HSE06 hybrid DFT predicts that Ga2InN3 (P-3m1) has a calculated band gap of 1.45 eV.
HSE03 gives Au2NaClBr2 (P3m1) a calculated band gap of 0.83 eV.
GGA-PBE predicts that MgCd₄Te₅ (Imm2, orthorhombic) (under biaxial strain of +3.6% in the (010) plane) has a calculated band gap of 0.55 eV.
GGA-PBEsol predicts that Al₃NPAs (P3m1, trigonal) (under biaxial strain of -2.4% in the (0001) plane) has a calculated band gap of 0.00 eV.
GGA-PBEsol gives wurtzite aluminium antimonide a calculated band gap of 0.89 eV. In experiments on AlSb (zincblende, F-43m), the band gap is 1.58 eV (300 K).
HSE06@PBE gives an isolated sheet of W₃SSe₅ a calculated band gap of 2.14 eV.
PBE0@PBE gives HfZr₂O₆ (Immm, orthorhombic) a calculated band gap of 6.10 eV.
HSE06 hybrid DFT predicts that Si₃As₄ (P-43m, cubic) has a calculated band gap of 0.80 eV.
r2SCAN meta-GGA predicts that tungstia (Pm-3m, cubic) has a calculated band gap of 0.65 eV. Measurements on WO3 (P21/c) find a band gap of 2.75 eV.
r2SCAN meta-GGA gives CdSnGe2O7 (C2) a calculated band gap of 2.56 eV.
GW (G0W0 from PBEsol) gives CdZnS₂ (P-4m2, tetragonal) (lattice fixed to that of CdZnSe₂) a calculated band gap of 1.81 eV.
PBE0 gives MgZnTe2 (R3m) a calculated band gap of 3.11 eV.
HSE06@PBE gives B₂NP (R3m, rhombohedral) (under biaxial strain of +0.75% in the (0001) plane) a calculated band gap of 1.27 eV.
GW (G0W0 from PBE) predicts that yttrium monoaluminate (Imma, orthorhombic) has a calculated band gap of 6.37 eV.
revTPSS gives Sr₄BiSb (Cmmm, orthorhombic) a calculated band gap of 0.00 eV.
PBE0@PBE gives MgZnSi₂N₄ (P2₁, monoclinic) (+1.6% uniaxial deformation along [100], cell otherwise fixed) a calculated band gap of 5.71 eV.
PW91 gives Sc2GaAlO6 (P-6m2) a calculated band gap of 3.28 eV.
HSE06@PBE gives Sn₃ZnO₄ (Pmm2, orthorhombic) (under biaxial strain of -0.75% in the (001) plane) a calculated band gap of 0.86 eV.
HSE06@PBE gives Li₂TaNbO₆ (C2, monoclinic) (uniaxial [001] strain of -0.5%) a calculated band gap of 5.71 eV.
HSE06 hybrid DFT predicts that tungsten triselenide (P-42₁m, tetragonal) (under biaxial strain of +1.6% in the (001) plane) has a calculated band gap of 0.79 eV.
GW (G0W0 from PBE) predicts that yttrium orthoniobate (P2₁, monoclinic) has a calculated band gap of 4.13 eV. In experiments on YNbO4 (C2/c), the optical gap is 4.3 eV (luminescence excitation spectrum).
HSE06@PBE gives La₄S₅O (Cm, monoclinic) a calculated band gap of 3.35 eV.
HSE06 hybrid DFT predicts that an isolated sheet of HfSnS₂Se₂ (in-plane uniaxial ε = +1.5%, ⊥ shortest lattice translation) has a calculated band gap of 0.18 eV.
r2SCAN meta-GGA gives VCr2O6 (P-421m) a calculated band gap of 0.00 eV.